{"compound": "SbCl2F5", "space_group": "P-1", "method": "r²SCAN+rVV10 shifted to the HSE06 gap", "refractive index for 589 nm light polarised at an angle of 22° to the a-axis": 1.46, "refractive index at 589 nm for light polarized at 21° to b": 1.49, "refractive index at 589 nm at 24° to the c axis": 1.66}
{"compound": "NaLa2OsO6", "space_group": "P21/c", "method": "r²SCAN shifted to the HSE06 gap", "refractive index at 589 nm for light polarized along c": 2.18, "refractive index for 589 nm light polarised at an angle of 38° to the a-axis": 2.23, "refractive index at 589 nm for light polarized at 19° to b": 2.29}
{"compound": "TlAlTiO4", "space_group": "Imm2", "method": "r²SCAN shifted to the HSE06 gap", "RI at 589 nm (along a)": 1.88, "refractive index along the b axis at 589 nm": 1.92, "refractive index at 589 nm for light polarized along c": 1.93}
{"compound": "C17H19NO3", "space_group": "P21", "method": "r²SCAN+rVV10 shifted to the HSE06 gap", "refractive index for 589 nm light polarised at an angle of 33° to the a-axis": 1.75, "refractive index at 589 nm at 47° to the c axis": 1.91, "refractive index along the b axis at 589 nm": 1.94}